Computed values

According to hybrid DFT (HSE06), Zn3MgSe2Te2 in C2 (remark: doubtful: it includes the strain energy of another functional's geometry) has a ΔH_mix relative to Zn2SeTe (I-42d) and Mg2SeTe (I-42d) of 7.504 meV atom⁻¹.